Crystal & Space group & System & Method & Remark & Result \\
\hline
Rb$_2$ZrBrCl$_5$ & I4mm & - & GGA-PBEsol & doubtful & electron effective mass 1.61 m_e \\
VNiGa & P6$_3$/mmc & neutral Ga vacancy, pure-element reservoirs, 36-atom supercell & HSE06 & doubtful: it includes the strain energy of another functional's geometry & formation energy 1.54 eV \\